Within r2SCAN molecular dynamics, one impact of a neutral 25 eV Kr atom on amorphous SiO2 with 4.1 Si-CH3 per nm² (incident along the normal, on a line that passes 0.98 Å from H 1.2 Å above the top and 1.54 Å from H 1.4 Å above the top, slab at 0 K, depths below the host's highest atom, negative above it) (remark: one trajectory, not a mean; a learned potential made the glass) is found to have a distance from the projectile to its nearest atom (at 1.3 fs) of 3.08 Å, a distance from the projectile to its nearest atom (at 10.3 fs) of 2.46 Å, a distance from the projectile to its nearest atom (at 19.3 fs) of 2.07 Å, a distance from the projectile to its nearest atom (at 28.3 fs) of 2.07 Å, a distance from the projectile to its nearest atom (at 35.8 fs) of 1.98 Å and a distance from the projectile to its nearest atom (at 38.8 fs) of 1.92 Å.
Within rev-vdW-DF2, the elementary step H₂O* + I* ⟶ HI* + OH* on I-precovered Mo(110) at 6.2 I per nm² (supercell area of 1.12 nm²) (remark: this method missed its lab check on clean surfaces' barriers; the path may rise further; only an estimate, as no saddle converged) is found to have an activation barrier from the separately adsorbed reactants of 1.09 eV and a reverse activation barrier from the separately adsorbed products of 0.08 eV.
Within r2SCAN+rVV10, one adsorbed Sn atom on an Rh(100) substrate (remark: this method missed its lab check on metal adatoms; the program warned about an electronic state) is found to have an adsorption energy from the free atom (negative if bound) of -5.581 eV.
The reaction Ti* + 4 F* + Ga(NMe2)3(g) → Ti vacancy + TiF3(NMe2)(g) + GaF(NMe2)2(g) at a top Ti atom (originally bonded to 4 O and 2 F) on fluorinated anatase TiO₂(101), with 10.3 F per nm² (1.16 nm² supercell) was studied in ωB97M-V//r2SCAN+rVV10 (remark: r2SCAN+rVV10 missed its lab check on which materials etch), where its overall reaction energy per atom removed equals 3.69 eV.
Within non-spin-polarized r2SCAN+rVV10//rev-vdW-DF2 in VASP, the reaction Si2Cl6* → SiCl2SiCl3* + Cl* on C54-TiSi2(131) (remark: the same calculation in rev-vdW-DF2 missed its lab check; these minima needn't be the lowest) is found to have a forward barrier from the local minimum just before the transition state of 0.152 eV and a reverse barrier from the local minimum just after the transition state of 1.419 eV.
the Mo/o-Hf₀.₅Zr₀.₅O₂/Mo stack in short circuit ((001)-oriented Pca2_1 film, (110)-oriented metal) (8 cation planes thick, ordered alloy, bcc Mo strained to fit the film, abrupt single-domain model, polarization counted from cubic fluorite, with Mg in place of all the outermost cations and 1 O removed for each outermost cation at its top interface, polarized away from the top interface, planes counted from the interface that the polarization points away from) was studied in r2SCAN+rVV10 (remark: not checked against measurements; the film became distorted at an interface), where its density of states at the Fermi level in cation plane 7 equals 0.0076 per eV per cation and its density of states at the Fermi level in cation plane 8 equals 0.17 per eV per cation.
An O atom (bonded to 3 In; to 4 In without the defect; 2.90 Å from the defect) at an O vacancy with one H 2.1 Å away (charge -1; as H on metal; the missing O was bonded to 2 In and 2 Zn; the metals nearest to the vacant site are Zn at 1.7 Å, In at 2.0 Å, Zn at 2.3 Å, In at 2.6 Å and Zn at 2.6 Å) in amorphous indium-zinc oxide (1:3 In:Zn) was studied in HSE06 on r2SCAN geometries (remark: such values missed their lab check; a learned potential made the glass; it may ionize in a larger cell; metals trap two of the electrons, and in HSE06 such forms are almost never as stable as charge +1), where its quadrupole coupling C_Q of ¹⁷O equals 4.59 MHz.
a bilayer of BiTeBr (Te-Bi-Br from the bottom) in AbC BcA stacking (sites labeled bottom to top, uppercase for anions and lowercase for cations) was studied in r2SCAN+rVV10, where its interlayer spacing between the facing atomic planes equals 3.206 Å, its interlayer shear mode of rigid layers equals 11.0 cm-1 and its interlayer breathing mode of rigid layers equals 21.8 cm-1.
Within r2SCAN with semicore states, an O atom (bonded to 2 In and 2 Zn at 1.95 to 2.25 Å) in amorphous In-Ga-Zn oxide (In:Ga:Zn = 1:1:2) (defect-free, quenched sample 8) (remark: such values missed their lab check; a learned potential made the glass) is found to have a quadrupole coupling C_Q of ¹⁷O of 2.20 MHz.
Within CCSD(T)//ωB97X-D3(BJ), the gas-phase reaction GaHF₂ + H₂ → GaH₂F + HF is found to have a reaction enthalpy at 298 K of 76.4 kJ/mol.
the short-circuited Au/KNbO₃/Au heterostructure (tetragonal P4mm film, all layers (001)-oriented) (16-cation-plane film, NbO₂-terminated at the bottom and KO-terminated at the top, Au (fcc) strained to the film in-plane lattice, sharp interfaces, single domain, polarization up toward the top electrode, plane numbering starting at the interface the polarization points away from) was studied in r2SCAN+rVV10 (remark: not checked against measurements), where its out-of-plane polar cation-anion offset in cation plane 13 equals 0.19 Å, its out-of-plane polar cation-anion offset in cation plane 14 equals 0.14 Å, its out-of-plane polar cation-anion offset in cation plane 15 equals 0.20 Å and its out-of-plane polar cation-anion offset in cation plane 16 equals 0.03 Å.
Within binary-encounter-Bethe (BEB) theory on G0W0 levels//ωB97X-D3(BJ), gaseous ZrCp(NMe2)2 (name: (cyclopentadienyl)bis(dimethylamido)zirconium) (remark: not checked against measurements) is found to have an electron-impact ionization rate coefficient (Maxwellian electrons, kT = 2 eV) of 3.1e-15 m³/s, an electron-impact ionization rate coefficient (Maxwellian electrons, kT = 3 eV) of 1.5e-14 m³/s, an electron-impact ionization rate coefficient (Maxwellian electrons, kT = 5 eV) of 6.8e-14 m³/s and an electron-impact ionization rate coefficient (Maxwellian electrons, kT = 10 eV) of 2.9e-13 m³/s.
a slab model of the tetragonal Hf₀.₅Zr₀.₅O₂ (100) surface (P42/nmc, free-standing, 8 cation layers) (indices based on a 3.6 × 3.6 × 5.2 Å unit cell, layered Hf/Zr ordering, 3 adsorbed HCl per face, 37 Å² surface cell) was studied in r2SCAN on r2SCAN+rVV10 geometries (remark: not checked against measurements; some molecules are loosely bound and turn easily; sensitive to the arrangement of H), where its magnitude of the difference between its faces' vacuum levels equals 0.00 eV.
Within RPBE on r2SCAN geometries, hafnium diffusion by exchange with a vacancy in cubic Al1 Ir1 (No. 221) (starting from Hf_Ir + V_Ir, lowest-energy pair with Hf moved to the Al site) (remark: the same calculation in r2SCAN missed its lab check; may not be converged with the cell's size; an upper bound) is found to have an activation energy of diffusion at a fixed vacancy concentration of 3.44 eV.
Within r2SCAN+rVV10, the band of the O-H stretch of OH bonded to two Al (the higher in wavenumber of 2 such; one mode per cell) on a-Al₂O₃ (7.2 OH/nm²) (1.1 nm² surface cell) (remark: one small patch, and a learned potential made the glass) is found to have a mean length of the stretching bonds of 0.957 Å and a Cartesian force constant between the bond's two atoms (along the bond) of 51.2 eV/Å².
RuCp2 adsorbed on Ru(10-15) precovered with 11.8 H per nm² (supercell area of 1.69 nm²) was studied in optB88-vdW//rev-vdW-DF2 (remark: the same calculation in rev-vdW-DF2 missed its lab check on clean surfaces; an adsorbate's ring lies on the surface, and has nearly left its metal), where its adsorption energy (negative if bound) equals -1.97 eV.
The reaction Sn* + 4 F* + 4 NH3(g) → Sn vacancy + Sn(NH2)4(g) + 4 HF(g) at a top Sn atom (originally bonded to 6 F) on SnF₄(001) facet (1.65 nm² supercell) was studied in ωB97M-V//r2SCAN+rVV10 (remark: r2SCAN+rVV10 missed its lab check on which materials etch), where its overall reaction energy per atom removed equals 6.33 eV.
Within optB88-vdW//rev-vdW-DF2, the reaction SiHCl3* → SiHCl2* + Cl* on Si-terminated TaSi2(10-12) precovered with 17.7 Ta per nm² (1.53 nm² cell) (remark: the same calculation in rev-vdW-DF2 missed its lab check on clean surfaces' barriers; the layer has a lower arrangement that the search missed; the saddle is mainly another motion than the bond's breaking; further bonds break past the saddle) is found to have an energy of the transition state relative to the gas-phase reactant of -0.95 eV.
Within harmonic transition-state theory on RPBE//rev-vdW-DF2, CH₃C(CH)CH* → CH₃C(C)CH* + H* on Al/Cu-terminated θ-CuAl₂(101) (remark: the surface itself rearranges) is found to have a log10 of the forward rate constant in s⁻¹ (200 °C) of -1.1, a log10 of the forward rate constant in s⁻¹ (300 °C) of 1.3 and a log10 of the forward rate constant in s⁻¹ (400 °C) of 3.1.
Within PBEsol on r2SCAN+rVV10 geometries, La–K co-substituted SrZrO₃ perovskite, 1 La + 1 K on Sr sites in a 8-f.u. cell (most stable configuration found, stress-free, Pm symmetry, pseudocubic setting (a ≤ b ≤ c)) (remark: not checked against measurements) is found to have a mean Born effective charge of Sr along a of 2.46 e, a mean Born effective charge of Sr along b of 2.46 e, a mean Born effective charge of Sr along c of 2.58 e, a mean Born effective charge of La along a of 3.98 e, a mean Born effective charge of La along b of 4.25 e and a mean Born effective charge of La along c of 3.83 e.
Within DFT-r2SCAN, Ag_Zn-Cl_S in cubic ZnS (charge 0, atom: Ag with 3 S at 2.44 Å and 1 Cl at 2.83 Å, part of the defect) is found to have a Bader charge of Ag (ground state) of 0.38 e.
BCl₃ adsorbed on bare W-terminated WC(0001) (coverage 1.14 per nm², reacted: split into BCl2 (on W) and Cl (on W), 1 B-Cl bond opened) was studied in rev-vdW-DF2 (remark: the same calculation in r2SCAN+rVV10 missed its lab check; other products may be lower), where its reactive adsorption energy from the gas (negative if exothermic) equals -3.18 eV.
Within DFT-r2SCAN, a Ga atom (neighbours O at 1.88, 1.92, 1.92 and 1.96 Å; H at 1.69 Å; nearest metal Zn at 2.80 Å; 1.69 Å from the defect) at interstitial H (charge -1; as H on metal; nearest metals Ga at 1.7 Å, Ga at 1.8 Å, Zn at 2.7 Å, Zn at 3.0 Å and Ga at 3.1 Å) in amorphous Ga-Zn oxide (Ga:Zn = 2:1) (remark: such values missed their lab check; a learned potential made the glass; usually not the lowest form at this charge) is found to have a quadrupole coupling C_Q of ⁷¹Ga of 11.6 MHz and a field-gradient asymmetry η of 0.79.
Be on Si's site next to interstitial H in 4H-SiC (P63mc) (4H polytype, charge -1, on the Si site with 4 C at 1.89 to 1.90 Å, atom: Be with 1 H at 1.57 Å and 3 C at 1.79 to 1.80 Å, part of the defect) was studied in r2SCAN ΔSCF (remark: such values missed their lab check, which had only other elements), where its core-level Be 1s binding-energy shift (relative to Be on Si's site at charge -2) equals 0.97 eV.